DFT results

We ran DFT (r2SCAN) on As3Ba2BiCa2Zn2 (space group #8) and found that its mean Bi–neighbor distance (2 nearest neighbors) is 2.893 Å and its mean As–neighbor distance (2 nearest neighbors) is 2.618 Å.